- reaction MoH2(Cp)* → MoH2* + (Cp)* on Mo(110): r2SCAN+rVV10//rev-vdW-DF2 (remark: this method puts whole depositions too far uphill) energy of reaction with all species adsorbed separately 0.08 eV